Relaxed structures from a DFT study of Ti on Ge's site at the 90° Shockley partial in Ge (Fd-3m)

They can include metastable forms and reference structures, such as a clean host or a free molecule. Learned potentials proposed many of the starting structures, and made any amorphous part.

The defect in the dipole's cell (Ge575Ti, charge -2, net moment 1.7 μB), relaxed in r2SCAN:
576
Lattice="19.6782 -19.7375 0.0104 21.9969 19.7375 -0.0297 0 0 16.0607" pbc="T T T"
Ge 20.495 -16.856 0.012
Ge 22.777 -16.016 0.012
Ge 15.709 -13.592 0.011
Ge 22.691 -13.557 0.011
Ge 18.03 -12.751 0.015
Ge 24.97 -12.687 0.009
Ge 11.002 -10.308 0.018
Ge 18.014 -10.281 0.012
Ge 24.951 -10.243 0.007
Ge 20.338 -9.454 0.011
Ge 20.379 -6.99 0.012
Ge 27.284 -6.977 0
Ge 15.731 -6.162 0.006
Ge 22.706 -6.16 0.01
Ge 29.592 -6.175 0.02
Ge 8.613 -6.143 0.007
Ge 15.839 -3.692 0.006
Ge 22.826 -3.699 0.011
Ge 29.659 -3.728 0.036
Ge 3.824 -2.874 0.013
Ge 18.214 -2.882 0.008
Ge 25.158 -2.865 0.003
Ge 31.931 -2.825 0.045
Ge 18.535 -0.43 0.012
Ge 25.483 -0.416 -0.012
Ge 1.123 0.415 0.022
Ge 20.872 0.415 -0.002
Ge 28.176 2.833 0.002
Ge 35.46 2.772 -0.015
Ge 7.668 2.92 -0.006
Ge 21.157 2.868 0.005
Ge 14.357 3.017 0.016
Ge 30.586 3.599 0.019
Ge 23.501 3.701 0.009
Ge 37.773 3.673 -0.012
Ge 16.661 3.76 0.003
Ge 30.627 6.095 0.031
Ge 16.721 6.195 0.002
Ge 23.611 6.163 0.002
Ge 32.98 6.921 -0.005
Ge 19.027 7.001 -0.003
Ge 25.951 6.978 0.008
Ge 19.048 9.448 -0.006
Ge 25.981 9.447 -0.002
Ge 14.458 10.254 0.013
Ge 21.35 10.281 -0.011
Ge 28.314 10.265 0.007
Ge 14.431 12.686 0.036
Ge 21.314 12.738 -0.018
Ge 28.289 12.743 -0.01
Ge 23.618 13.566 -0.018
Ge 23.519 16.026 -0.023
Ge 3.489 -0.411 0.076
Ge 7.947 0.453 0.068
Ge 13.927 0.638 0.275
Ge 32.641 -0.48 0.841
Ge 11.605 0.648 1.304
Ge 34.898 -0.644 1.812
Ge 11.039 3 1.839
Ge 12.198 -6.085 1.946
Ge 12.237 -3.58 1.873
Ge 39.335 0.41 1.946
Ge 8.714 7.075 1.936
Ge 17.022 -16.863 2.009
Ge 19.32 -16.021 2.018
Ge 19.222 -13.563 2.017
Ge 26.122 -13.522 2
Ge 14.491 -12.806 2.02
Ge 21.527 -12.734 2.016
Ge 14.497 -10.307 2.012
Ge 21.5 -10.276 2.015
Ge 28.379 -10.24 1.982
Ge 16.836 -9.468 2.023
Ge 30.694 -9.486 2
Ge 9.836 -9.438 2.027
Ge 23.804 -9.437 2.016
Ge 30.693 -7.066 2.006
Ge 16.877 -6.987 2.024
Ge 23.839 -6.985 2.017
Ge 9.843 -6.928 2.011
Ge 19.224 -6.172 2.022
Ge 26.149 -6.162 2.008
Ge 5.031 -3.684 2.026
Ge 19.338 -3.704 2.026
Ge 26.25 -3.709 2.013
Ge 35.246 -3.044 2.001
Ge 21.688 -2.875 2.018
Ge 28.56 -2.9 2.042
Ge 7.353 -2.825 2.039
Ge 14.682 -2.818 1.993
Ge 21.958 -0.418 2.017
Ge 28.801 -0.436 2.004
Ge 17.499 0.417 2.042
Ge 24.316 0.416 1.988
Ge 4.259 2.89 2.012
Ge 17.722 2.873 2.014
Ge 24.645 2.868 2.017
Ge 34.141 3.507 1.997
Ge 20.043 3.7 2.014
Ge 27.031 3.663 2.024
Ge 6.504 3.773 1.979
Ge 13.27 3.896 1.996
Ge 34.147 6.034 1.996
Ge 27.117 6.14 2.016
Ge 20.148 6.157 2.005
Ge 13.297 6.302 2.007
Ge 29.477 6.938 2.049
Ge 15.608 7.029 2.009
Ge 22.466 6.994 2.007
Ge 29.5 9.436 2.018
Ge 15.612 9.456 2.012
Ge 22.5 9.456 2
Ge 17.906 10.274 2.001
Ge 24.82 10.284 2.002
Ge 17.868 12.716 1.992
Ge 24.794 12.75 1.994
Ge 20.151 13.556 1.989
Ge 27.114 13.585 1.997
Ge 20.05 16.008 1.975
Ge 22.327 16.85 1.981
Ge 21.994 19.31 1.98
Ge 32.966 -6.226 2.059
Ge 32.943 -3.781 2.072
Ge 15.183 -0.387 2.085
Ge 4.664 0.439 2.083
Ge 31.672 2.759 2.104
Ge 7.079 -0.353 2.193
Ge 31.092 0.34 2.495
Ge 11.748 -0.359 3.608
Ge 11.132 -2.765 3.91
Ge 38.225 -0.435 3.943
Ge 35.849 0.368 3.858
Ge 9.883 3.857 3.86
Ge 9.87 6.281 3.92
Ge 20.499 -16.851 4.026
Ge 22.78 -16.011 4.029
Ge 15.723 -13.585 4.022
Ge 22.683 -13.559 4.024
Ge 18.043 -12.751 4.026
Ge 24.971 -12.726 4.018
Ge 11.004 -10.306 4.028
Ge 18.02 -10.284 4.025
Ge 24.938 -10.282 4.018
Ge 20.342 -9.46 4.024
Ge 27.231 -9.461 3.999
Ge 13.333 -9.433 4.012
Ge 20.38 -6.998 4.025
Ge 27.239 -7.033 4.013
Ge 13.353 -6.928 3.987
Ge 29.548 -6.296 4.01
Ge 22.7 -6.165 4.024
Ge 8.681 -6.054 4.029
Ge 15.716 -6.133 4.031
Ge 29.576 -3.89 4.026
Ge 36.349 -3.795 4.031
Ge 15.796 -3.651 4.038
Ge 22.811 -3.707 4.023
Ge 8.67 -3.533 4.019
Ge 3.798 -2.88 4.022
Ge 18.192 -2.867 4.038
Ge 25.133 -2.881 4.019
Ge 3.462 -0.418 4.026
Ge 25.359 -0.423 4.017
Ge 1.129 0.424 3.998
Ge 27.676 0.379 3.994
Ge 35.486 2.829 3.975
Ge 14.295 2.907 3.98
Ge 21.16 2.869 4.024
Ge 7.616 3.018 4.014
Ge 16.61 3.702 4.016
Ge 23.504 3.703 4.021
Ge 37.806 3.685 3.987
Ge 16.703 6.153 4.01
Ge 23.616 6.17 4.014
Ge 32.993 6.922 4.013
Ge 19.011 6.977 4.01
Ge 25.957 6.991 4.015
Ge 12.159 7.072 4.012
Ge 19.041 9.428 4.002
Ge 12.154 9.491 4.016
Ge 25.997 9.468 4.008
Ge 14.464 10.256 4.017
Ge 21.341 10.27 4.007
Ge 28.334 10.306 4.014
Ge 14.445 12.683 4.03
Ge 21.308 12.728 3.996
Ge 28.334 12.799 4.002
Ge 16.728 13.507 4.015
Ge 23.608 13.558 3.998
Ge 23.503 16.016 3.988
Ge 18.908 16.844 3.988
Ge 31.805 -2.986 4.139
Ge 18.499 -0.414 4.097
Ge 14.042 0.446 4.066
Ge 20.865 0.415 4.056
Ge 28.16 2.816 4.056
Ge 30.601 3.585 4.147
Ge 30.636 6.088 4.083
Ge 8.045 0.629 4.297
Ge 31.209 -0.657 4.762
Ge 10.358 0.64 5.337
Ge 28.914 -0.639 5.823
Ge 34.938 -0.457 5.935
Ge 10.918 2.982 5.867
Ge 17.012 -16.864 6.034
Ge 19.314 -16.029 6.037
Ge 19.218 -13.568 6.038
Ge 26.116 -13.51 6.04
Ge 14.55 -12.745 6.032
Ge 21.523 -12.742 6.036
Ge 14.526 -10.267 6.018
Ge 21.491 -10.285 6.035
Ge 28.383 -10.257 6.001
Ge 23.794 -9.457 6.027
Ge 30.684 -9.461 6.033
Ge 9.836 -9.443 6.038
Ge 16.859 -9.449 6.031
Ge 16.894 -6.979 6.028
Ge 23.819 -7.009 6.032
Ge 30.683 -7.04 6.038
Ge 9.844 -6.937 6.032
Ge 19.237 -6.168 6.033
Ge 26.124 -6.203 6.023
Ge 12.194 -6.091 6.012
Ge 26.187 -3.767 6.032
Ge 5.012 -3.7 6.021
Ge 19.352 -3.706 6.034
Ge 12.224 -3.588 5.984
Ge 28.488 -3.023 6.015
Ge 21.7 -2.874 6.036
Ge 35.183 -2.931 6.005
Ge 7.315 -2.819 6.015
Ge 24.323 0.424 6.043
Ge 39.371 0.413 5.954
Ge 4.259 2.9 6.028
Ge 17.705 2.868 6.032
Ge 24.634 2.878 6.035
Ge 13.23 3.741 5.997
Ge 20.035 3.693 6.029
Ge 27.004 3.689 6.038
Ge 34.317 3.663 6.028
Ge 6.511 3.793 6.042
Ge 34.227 6.14 6.017
Ge 13.265 6.187 6.003
Ge 20.142 6.154 6.021
Ge 27.107 6.16 6.03
Ge 8.727 7.048 5.956
Ge 15.576 6.978 6.012
Ge 22.463 6.985 6.022
Ge 15.599 9.415 6.012
Ge 22.497 9.448 6.014
Ge 29.493 9.461 6.028
Ge 17.901 10.235 6.011
Ge 24.817 10.274 6.015
Ge 17.88 12.674 6.004
Ge 24.786 12.74 6.006
Ge 20.154 13.552 6.003
Ge 27.103 13.573 6.006
Ge 20.068 16.011 5.995
Ge 22.345 16.853 6
Ge 22.048 19.321 5.988
Ge 32.987 -6.278 6.055
Ge 32.965 -3.858 6.08
Ge 14.639 -2.818 6.073
Ge 6.794 -0.382 6.125
Ge 21.992 -0.421 6.052
Ge 4.485 0.432 6.065
Ge 17.331 0.424 6.111
Ge 31.992 2.806 6.128
Ge 29.459 6.975 6.052
Ge 14.901 -0.35 6.207
Ge 32.669 0.396 6.358
Ge 10.223 -0.389 7.615
Ge 10.851 -2.8 7.915
Ge 27.938 0.352 7.917
Ge 36.035 0.368 7.943
Ge 9.884 3.841 7.91
Ge 22.775 -16.018 8.047
Ge 15.727 -13.572 8.048
Ge 22.688 -13.56 8.044
Ge 18.045 -12.741 8.049
Ge 24.967 -12.692 8.041
Ge 11.007 -10.298 8.048
Ge 18.02 -10.272 8.046
Ge 24.946 -10.25 8.038
Ge 13.344 -9.456 8.029
Ge 20.343 -9.451 8.044
Ge 27.248 -9.431 8.011
Ge 13.38 -6.967 8.004
Ge 20.38 -6.988 8.046
Ge 27.274 -6.991 8.029
Ge 15.735 -6.159 8.039
Ge 22.705 -6.161 8.043
Ge 29.583 -6.196 8.046
Ge 8.612 -6.14 8.037
Ge 36.345 -3.805 7.982
Ge 8.527 -3.664 8.024
Ge 15.842 -3.689 8.041
Ge 22.818 -3.699 8.049
Ge 3.825 -2.873 8.048
Ge 18.219 -2.88 8.045
Ge 25.15 -2.872 8.041
Ge 25.523 -0.425 7.993
Ge 38.341 -0.438 7.985
Ge 28.207 2.821 8.005
Ge 35.517 2.809 8.039
Ge 7.665 2.92 8.024
Ge 21.157 2.868 8.04
Ge 14.354 3.017 8.046
Ge 23.501 3.7 8.045
Ge 37.818 3.697 8.031
Ge 16.658 3.762 8.034
Ge 30.644 6.099 8.037
Ge 16.718 6.198 8.029
Ge 23.609 6.163 8.034
Ge 9.861 6.263 7.965
Ge 32.997 6.933 8.025
Ge 12.159 7.038 8.007
Ge 19.025 6.999 8.029
Ge 25.948 6.978 8.039
Ge 19.048 9.445 8.025
Ge 25.98 9.449 8.027
Ge 12.157 9.46 8.014
Ge 14.47 10.219 8.022
Ge 21.349 10.282 8.021
Ge 28.309 10.277 8.034
Ge 14.458 12.638 8.03
Ge 21.314 12.739 8.015
Ge 28.286 12.751 8.018
Ge 16.732 13.496 7.996
Ge 23.617 13.568 8.016
Ge 23.521 16.028 8.013
Ge 18.909 16.832 7.997
Ge 20.492 -16.856 8.051
Ge 29.624 -3.752 8.051
Ge 31.942 -3.015 8.122
Ge 3.486 -0.41 8.118
Ge 18.545 -0.428 8.056
Ge 1.117 0.415 8.075
Ge 20.887 0.414 8.052
Ge 7.943 0.452 8.098
Ge 30.62 3.597 8.063
Ge 13.925 0.638 8.307
Ge 32.533 -0.668 8.565
Ge 11.602 0.647 9.333
Ge 34.773 -0.648 9.765
Ge 12.237 -3.578 9.903
Ge 11.038 3 9.87
Ge 26.12 -13.524 10.033
Ge 14.5 -10.304 10.045
Ge 21.502 -10.276 10.048
Ge 28.375 -10.247 10.015
Ge 30.686 -9.491 10.034
Ge 23.806 -9.436 10.049
Ge 30.686 -7.072 10.041
Ge 23.843 -6.983 10.049
Ge 9.844 -6.927 10.041
Ge 26.154 -6.16 10.04
Ge 12.198 -6.083 9.977
Ge 26.258 -3.706 10.049
Ge 35.244 -3.039 10.004
Ge 14.682 -2.817 10.025
Ge 28.831 -0.448 10.049
Ge 24.409 0.406 10.037
Ge 39.321 0.402 10.044
Ge 4.258 2.888 10.047
Ge 17.72 2.879 10.046
Ge 24.665 2.864 10.039
Ge 34.166 3.517 10.04
Ge 27.052 3.648 10.041
Ge 20.042 3.702 10.047
Ge 6.503 3.771 10.012
Ge 13.268 3.896 10.027
Ge 34.154 6.042 10.029
Ge 27.126 6.132 10.034
Ge 20.147 6.158 10.038
Ge 13.295 6.301 10.038
Ge 15.608 7.028 10.04
Ge 22.465 6.995 10.039
Ge 8.711 7.069 9.969
Ge 29.5 9.444 10.034
Ge 15.612 9.452 10.044
Ge 22.498 9.456 10.032
Ge 17.905 10.271 10.03
Ge 24.819 10.283 10.032
Ge 17.867 12.713 10.024
Ge 24.794 12.75 10.026
Ge 20.15 13.555 10.023
Ge 27.113 13.586 10.03
Ge 20.049 16.006 10.016
Ge 22.325 16.849 10.019
Ge 21.987 19.309 10.043
Ge 17.021 -16.868 10.066
Ge 19.318 -16.023 10.061
Ge 19.222 -13.564 10.056
Ge 14.496 -12.802 10.055
Ge 21.526 -12.734 10.051
Ge 16.839 -9.466 10.056
Ge 9.837 -9.436 10.057
Ge 16.881 -6.985 10.058
Ge 33.002 -6.367 10.068
Ge 19.228 -6.169 10.057
Ge 33.021 -3.973 10.063
Ge 5.03 -3.684 10.06
Ge 19.345 -3.701 10.063
Ge 21.699 -2.871 10.06
Ge 28.575 -2.904 10.07
Ge 7.353 -2.825 10.071
Ge 15.183 -0.386 10.117
Ge 22.017 -0.419 10.058
Ge 4.667 0.438 10.119
Ge 17.497 0.422 10.076
Ge 31.703 2.781 10.133
Ge 29.479 6.947 10.055
Ge 7.081 -0.353 10.225
Ge 31.153 0.354 10.221
Ge 11.745 -0.359 11.638
Ge 11.131 -2.766 11.94
Ge 9.883 3.855 11.892
Ge 13.331 -9.434 12.044
Ge 27.242 -9.444 12.032
Ge 27.261 -7.009 12.045
Ge 13.353 -6.928 12.018
Ge 29.569 -6.248 12.049
Ge 8.671 -3.535 12.049
Ge 38.094 -0.451 11.992
Ge 35.622 0.269 11.975
Ge 1.136 0.423 12.042
Ge 35.43 2.764 12.04
Ge 14.294 2.908 12.011
Ge 7.618 3.017 12.045
Ge 16.607 3.709 12.049
Ge 23.516 3.699 12.045
Ge 37.758 3.651 12.03
Ge 16.699 6.161 12.047
Ge 23.621 6.166 12.04
Ge 9.869 6.278 11.951
Ge 32.989 6.921 12.045
Ge 19.009 6.98 12.042
Ge 25.965 6.983 12.039
Ge 12.157 7.071 12.043
Ge 19.037 9.431 12.035
Ge 12.151 9.488 12.049
Ge 26 9.462 12.033
Ge 21.339 10.27 12.039
Ge 28.337 10.299 12.042
Ge 21.304 12.727 12.031
Ge 28.336 12.794 12.03
Ge 16.72 13.509 12.039
Ge 23.606 13.556 12.031
Ge 23.499 16.013 12.024
Ge 18.891 16.845 12.019
Ge 20.503 -16.851 12.064
Ge 22.783 -16.007 12.064
Ge 15.702 -13.611 12.06
Ge 22.687 -13.555 12.057
Ge 18.026 -12.764 12.061
Ge 24.976 -12.718 12.051
Ge 11.005 -10.309 12.059
Ge 18.015 -10.293 12.058
Ge 24.947 -10.27 12.05
Ge 20.34 -9.462 12.057
Ge 20.387 -6.998 12.057
Ge 22.711 -6.157 12.058
Ge 8.681 -6.056 12.06
Ge 15.715 -6.133 12.063
Ge 29.624 -3.822 12.067
Ge 36.333 -3.791 12.054
Ge 15.796 -3.651 12.069
Ge 22.836 -3.699 12.06
Ge 31.936 -3.101 12.053
Ge 3.795 -2.884 12.057
Ge 18.192 -2.865 12.069
Ge 25.167 -2.865 12.062
Ge 3.466 -0.42 12.064
Ge 18.509 -0.412 12.123
Ge 25.492 -0.416 12.079
Ge 14.038 0.447 12.094
Ge 20.883 0.414 12.079
Ge 27.864 0.371 12.135
Ge 28.181 2.832 12.082
Ge 21.169 2.869 12.05
Ge 30.629 6.113 12.082
Ge 14.468 10.235 12.061
Ge 14.45 12.652 12.087
Ge 30.581 3.631 12.162
Ge 31.867 -0.694 12.296
Ge 8.05 0.628 12.328
Ge 10.361 0.64 13.37
Ge 10.92 2.982 13.899
Ge 14.509 -10.292 14.049
Ge 28.382 -10.257 14.032
Ge 12.192 -6.093 14.042
Ge 12.223 -3.59 14.014
Ge 35.182 -2.926 14.035
Ge 7.317 -2.822 14.046
Ge 29.213 -0.513 14.033
Ge 34.461 -0.547 14.023
Ge 39.325 0.396 13.966
Ge 13.231 3.742 14.028
Ge 13.265 6.187 14.035
Ge 20.144 6.156 14.05
Ge 8.727 7.048 13.987
Ge 22.468 6.983 14.049
Ge 22.499 9.446 14.043
Ge 17.896 10.241 14.044
Ge 24.82 10.268 14.043
Ge 17.869 12.682 14.035
Ge 24.788 12.735 14.035
Ge 20.146 13.554 14.036
Ge 27.106 13.565 14.036
Ge 20.05 16.011 14.028
Ge 22.33 16.851 14.031
Ge 22.02 19.317 14.01
Ge 16.995 -16.877 14.063
Ge 19.3 -16.034 14.067
Ge 19.214 -13.571 14.069
Ge 26.118 -13.509 14.071
Ge 14.508 -12.781 14.063
Ge 21.522 -12.738 14.066
Ge 21.499 -10.277 14.066
Ge 16.845 -9.464 14.061
Ge 30.679 -9.46 14.063
Ge 9.835 -9.447 14.069
Ge 23.806 -9.438 14.058
Ge 16.888 -6.989 14.058
Ge 23.847 -6.983 14.063
Ge 30.676 -7.041 14.073
Ge 9.844 -6.941 14.062
Ge 32.972 -6.279 14.1
Ge 19.233 -6.173 14.061
Ge 26.16 -6.156 14.055
Ge 32.974 -3.864 14.123
Ge 5.014 -3.706 14.052
Ge 19.353 -3.71 14.061
Ge 26.274 -3.707 14.063
Ge 21.703 -2.874 14.063
Ge 28.59 -2.899 14.071
Ge 14.636 -2.818 14.102
Ge 22.007 -0.422 14.071
Ge 4.497 0.433 14.094
Ge 17.327 0.425 14.131
Ge 24.346 0.421 14.062
Ge 31.822 2.688 14.108
Ge 4.264 2.9 14.058
Ge 17.707 2.869 14.059
Ge 24.641 2.876 14.062
Ge 34.185 3.578 14.06
Ge 20.039 3.694 14.054
Ge 27.009 3.689 14.069
Ge 6.514 3.794 14.072
Ge 34.181 6.077 14.051
Ge 27.108 6.158 14.059
Ge 15.574 6.985 14.056
Ge 29.462 6.965 14.083
Ge 15.594 9.424 14.067
Ge 29.494 9.451 14.057
Ge 6.802 -0.384 14.155
Ge 14.899 -0.349 14.233
Ti 31.833 0.144 14.579
Ge 10.226 -0.389 15.648
Ge 10.852 -2.802 15.946
Ge 35.906 0.321 15.872
Ge 9.886 3.843 15.94
Ge 27.252 -9.42 16.04
Ge 13.377 -6.972 16.033
Ge 36.325 -3.807 16.018
Ge 38.258 -0.44 15.979
Ge 27.876 0.369 15.966
Ge 9.862 6.265 15.995
Ge 12.161 7.04 16.036
Ge 12.157 9.461 16.042
Ge 16.72 13.5 16.033
Ge 18.888 16.838 16.03
Ge 13.338 -9.462 16.058
Ge 8.528 -3.665 16.055
